According to DD-r2SCAN, In on Hf's site next to a vacancy of O in monoclinic HfO2 [P21/c] (on the O site with 3 Hf neighbours at a mean 2.08 Å, net spin 0 μB at charge -1 and 1 μB at charge -2) (remark: the host also self-traps holes; such values missed their lab check) has a vertical emission energy if radiative (hole capture at charge -2) of 5.04 eV.